First-principles data

DFT-PBEsol predicts that RhNi2Co3 (P4/mmm) (remark: without LO-TO splitting) has a highest-frequency Γ mode without LO–TO splitting of 273 cm⁻¹. hybrid DFT (HSE06) predicts that Mo4TaW3 (Pmmm) (at the lattice parameters of TaNb3Mo4) (remark: without LO-TO splitting) has a highest-frequency Γ mode without LO–TO splitting of 255 cm⁻¹. DFT-PBEsol gives RbScTe2 (P63/mmc) (remark: without LO-TO splitting) a highest-frequency Γ mode without LO–TO splitting of 243 cm⁻¹. DFT-PBEsol gives Mn3Ni (Pm-3m) (remark: doubtful; without LO-TO splitting) a highest-frequency Γ mode without LO–TO splitting of 266 cm⁻¹. Stillinger-Weber (force field) predicts that ordered Cd0.5Hg0.5S (P-4m2) (external pressure of 2 GPa) (remark: without LO-TO splitting) has a highest-frequency Γ mode without LO–TO splitting of 386 cm⁻¹. DFT (r2SCAN) predicts that MgRhSc (I4mm) (remark: without LO-TO splitting) has a highest-frequency Γ mode without LO–TO splitting of 315 cm⁻¹. DFT (r2SCAN) gives As2O8SrZr (C2/m) (remark: without LO-TO splitting) a highest-frequency Γ mode without LO–TO splitting of 948 cm⁻¹. DFT (LDA) gives CaN2Sn (I-42d) (remark: without LO-TO splitting) a highest-frequency Γ mode without LO–TO splitting of 656 cm⁻¹.